First-principles data

FeRh$_{5}$Al$_{4}$ (P4/mmm); DFT (r2SCAN); unscreened Drude plasma frequency ħω_p 4.01 eV; lowest bare plasma energy over all polarisations 3.45 eV; position of the lowest plasmon resonance 19.66 eV; solar absorptance at zero transmittance 47 %; VLT (10 nm film) 25 %; spectral width of the hyperbolic regime 0.00 eV